First-principles data

[r2SCAN ΔSCF on r2SCAN+rVV10 geometries] bare, unpassivated NiSi(010) (space group No. 62, Pnma setting, b shortest), surface Ni atom (bonded to 4 Si, and to C and Ga of the adsorbate; 0.4 Å above the adsorbate-free surface's top heavy atom) beside intact adsorbed GaEt3, surface coverage 0.89 nm⁻² (remark: its lab check passed, but had no case like this; the thin slab distorts; the surface is metastable, as it has a lower form; partly dissociated, with a bond stretched by over 18%; at best metastable, as a reacted form is lower): Ni 2p3/2 CLS relative to the substrate component = -0.53 eV, ΔBE_initial(Ni 2p3/2) vs. substrate peak = -0.51 eV, final-state component of the Ni 2p3/2 CLS (referenced to the substrate line) = -0.02 eV